Simulation summary

CuTi2O2(PO4)2 (P21/c), (100) surface, ending in half a plane of Cu over O by DFT-r2SCAN -> mean tensile surface stress (τ11 + τ22)/2 1.1 N/m
Ba3Cd2As4 (C2/m, monoclinic), (100) slab, As termination above Cd by r2SCAN+rVV10 -> mean tensile surface stress (τ11 + τ22)/2 0.4 N/m
BaCa4Cu2N4 (P4/ncc, tetragonal), (001) slab, 4 Ca termination above 4 N by DFT-r2SCAN -> mean tensile surface stress (τ11 + τ22)/2 1.8 N/m
Li3Au (Fm-3m, cubic), (111) slab, half a plane of Li termination above Li and Au by DFT-r2SCAN -> mean tensile surface stress (τ11 + τ22)/2 0.7 N/m
Y2NiPt3Ge4 (P-4m2), (112) surface, ending in PtGe over Y2NiPtGe2 by DFT-r2SCAN -> mean tensile surface stress (τ11 + τ22)/2 2.0 N/m
Hf3NbC4 (R-3m, rhombohedral), (01-12) slab, half a plane of Hf termination above 2 C by DFT-r2SCAN -> mean tensile surface stress (τ11 + τ22)/2 0.2 N/m
Sc3Ni4Si4 (Immm, orthorhombic), (100) slab, Sc3Ni4Si4 termination above Sc3Ni4Si4 by DFT-r2SCAN -> mean tensile surface stress (τ11 + τ22)/2 1.9 N/m
Y2FeAl4Ge2 (I4/mmm), (101) surface, ending in Al over Ge by DFT-r2SCAN -> mean tensile surface stress (τ11 + τ22)/2 1.0 N/m
Zr5NbC5 (C2/m), (010) surface, ending in Zr5NbC5 over Zr5NbC5 by DFT-r2SCAN -> mean tensile surface stress (τ11 + τ22)/2 2.7 N/m
Pb(AsF6)F (P-1, triclinic), (101) slab, F termination above half a plane of F, half a plane of F, AsF, F and F by r2SCAN+rVV10 -> mean tensile surface stress (τ11 + τ22)/2 0.4 N/m
Ca5Sb2As2 (Cmce), (100) surface, ending in As over 2 Ca by r2SCAN+rVV10 -> mean tensile surface stress (τ11 + τ22)/2 0.3 N/m
SrCu2Ga (R-3m), (0001) surface, ending in half a plane of Sr over Cu by DFT-r2SCAN -> mean tensile surface stress (τ11 + τ22)/2 0.2 N/m